[vdW-DF3-opt1] Be17Zr2 (space group R-3m), Na substituting for Zr, 1 in 4: DOS near E_F (about ±0.4 eV) = 0.180 states/eV per atom
[HSE12] CrZrTaC3 (space group Imm2), carbon-site boron (B_C) (site 1 of 3), 1 in 15: DOS near E_F (about ±0.4 eV) = 0.135 states/eV per atom, spin polarization P close to the Fermi level = 22.26 %, net spin magnetization integrated over the cell = 12.89 Bohr magnetons, largest on-site spin moment = 2.534 Bohr magnetons
[HSE06 hybrid DFT] ordered W0.75Mo0.25Ru3 (space group Pmm2), neutral missing ruthenium atom (v_Ru) (site 5 of 8), 32-atom cell: DOS near E_F (about ±0.4 eV) = 0.756 states/eV per atom
[HSE06 hybrid DFT] Y10Sn3As3 (space group P-62m), neutral Sn vacancy, 32-atom cell: DOS near E_F (about ±0.4 eV) = 0.618 states/eV per atom
[optPBE-vdW] Y4O (space group Pm-3m): DOS near E_F (about ±0.4 eV) = 1.192 states/eV per atom
[r2SCAN+rVV10] B2 NiMn, manganese-site arsenic (As_Mn), 1 in 16: DOS near E_F (about ±0.4 eV) = 0.539 states/eV per atom, spin polarization P close to the Fermi level = -43.84 %, net spin magnetization integrated over the cell = 72.14 Bohr magnetons, largest on-site spin moment = 3.882 Bohr magnetons
[DFT (PBEsol)] Hg4Po3Te (space group Pm-3m): DOS near E_F (about ±0.4 eV) = 0.531 states/eV per atom, mixing energy relative to HgPo and HgTe in the Fm-3m structure = 4.640 meV per atom
[DFT-LDA] Sr2Pt4Ga3Si (space group C222): DOS near E_F (about ±0.4 eV) = 0.453 states/eV per atom
[r2SCAN+D3(BJ)] Cu11Al (space group P-62m): DOS near E_F (about ±0.4 eV) = 0.294 states/eV per atom
[r2SCAN meta-GGA] Ni4AuIn (space group F-43m) (remark: not the ground state; doubtful): DOS near E_F (about ±0.4 eV) = 0.998 states/eV per atom
[vdW-DF2] Hf3Co3Ga (space group Cmcm), neutral missing cobalt atom (v_Co) (9-fold site), 42-atom cell: DOS near E_F (about ±0.4 eV) = 0.872 states/eV per atom
[DFT (PBEsol)] LaScPd6 (space group P4/mmm), neutral scandium on the palladium site (Sc_Pd) (next to 8 Pd and 4 Sc), 32-atom cell: DOS near E_F (about ±0.4 eV) = 0.231 states/eV per atom
[DFT (PBEsol)] Fe4Co3Ni (space group Pmmm), neutral missing cobalt atom (v_Co) (14-fold site), 32-atom cell: DOS near E_F (about ±0.4 eV) = 0.956 states/eV per atom, spin polarization P close to the Fermi level = -66.98 %, net spin magnetization integrated over the cell = 65.26 Bohr magnetons, largest on-site spin moment = 2.797 Bohr magnetons
[HSE03] La8As3P3N (space group R-3m): DOS near E_F (about ±0.4 eV) = 0.507 states/eV per atom
[HSE06 hybrid DFT] Ti8Al2C3N3 (space group P-3m1): DOS near E_F (about ±0.4 eV) = 0.246 states/eV per atom, G_VRH = 157.5 GPa, VRH Young's modulus = 375.2 GPa, elastic stiffness constant C11 = 424.8 GPa, elastic stiffness constant C12 = 85.33 GPa, elastic stiffness constant C13 = 110.1 GPa
[r2SCAN meta-GGA] Y3Pd4Ga4 (space group Immm): DOS near E_F (about ±0.4 eV) = 0.526 states/eV per atom
[DFT (PBEsol)] Sr4TiCoO8 (space group Cmmm): DOS near E_F (about ±0.4 eV) = 0.320 states/eV per atom, spin polarization P close to the Fermi level = -71.46 %, largest on-site spin moment = 0.700 Bohr magnetons
[DFT (PBEsol)] MgY2Rh3 (space group P-3m1): DOS near E_F (about ±0.4 eV) = 0.351 states/eV per atom, G_VRH = 47.73 GPa, VRH Young's modulus = 126.6 GPa, elastic stiffness constant C11 = 186.1 GPa, elastic stiffness constant C12 = 91.33 GPa, elastic stiffness constant C13 = 87.89 GPa
[r2SCAN meta-GGA] ZnCdAs8 (space group P-1): DOS near E_F (about ±0.4 eV) = 0.063 states/eV per atom
[HSE06 hybrid DFT] ordered Ta1.75Nb0.25N (space group P3m1), neutral missing tantalum atom (v_Ta) (site 5 of 7), 48-atom cell: DOS near E_F (about ±0.4 eV) = 0.348 states/eV per atom
[HSEsol] CaPtIn5 (space group P4/mmm), platinum-site zinc (Zn_Pt), 1 in 4: DOS near E_F (about ±0.4 eV) = 0.326 states/eV per atom
[DFT (PBEsol)] Zr2InS4 (space group P2/m), neutral In interstitial, 28-atom cell: DOS near E_F (about ±0.4 eV) = 0.325 states/eV per atom
[HSE06+D3(BJ)] Ta2PdS6 (space group C2/m): DOS near E_F (about ±0.4 eV) = 0.046 states/eV per atom
[HSE03] Ti3VCN3 (space group R3m), nitrogen-site oxygen (O_N) (site 2 of 3), 1 in 12: DOS near E_F (about ±0.4 eV) = 0.319 states/eV per atom